formula	symmetry	case	theory	remark	result
TaRuSi	Pnma	(010) surface, 5.8 Å film	r2SCAN+SOC	doubtful: it includes the strain energy of another functional's geometry	surface energy 2.99 J/m^2
orthorhombic NaHSe (sodium hydrogen selenide)	Ama2	neutral missing Na atom, 24-atom cell	DFT-r2SCAN	-	mean outward NN displacement Δr around the defect 0.051 Å; maximum host-atom displacement 0.232 Å
rock-salt CrN	Fm-3m	Hf substituting for Cr, 12.5% Hf	DFT-PBEsol	not the ground state; doubtful	mean density of states in a window of roughly ±0.4 eV centred on E$_{F}$ 0.648 states/eV per atom; spin polarisation of the electronic states near the Fermi level 58.48 %; net spin magnetic moment per cell 13.69 Bohr magnetons; maximum atom-resolved spin moment 2.463 Bohr magnetons
monoclinic K$_{3}$ScH$_{2}$F$_{4}$	C2/m	-	DFT-HSE06	doubtful	harmonic mean of the directional hole effective masses 1.972 m0
tetragonal Ca$_{8}$Pt$_{5}$Au	I-4	Cd at the Ca position (3-fold site), 1 in 16	DFT-r2SCAN	-	a-axis lattice constant 8.735 Å; c-axis length 8.714 Å; avg. dopant–NN distance (3 neighbors) 2.849 Å; lattice volume change on a per-atom basis -1.568 %
GeSi7C2	R3m	neutral C vacancy (next to 3 Ge and 1 Si), 30-atom cell, from the pure elements	PET-OMat-S (machine-learned potential)	-	defect formation energy -0.14 eV
tetragonal Fe$_{2}$CoPd$_{3}$(110) surface	P4/mmm	3.7 Å film	PET-OMat-S (machine-learned potential)	-	surface energy 1.76 J/m^2
HfTaNbC3	P4mm	Ti substituting for Ta (site 2 of 2), 1 in 8	DFT-r2SCAN	-	a-axis lattice constant 3.199 Å; c-axis length 13.54 Å; avg. dopant–NN distance (6 neighbors) 2.240 Å; lattice volume change on a per-atom basis -0.262 %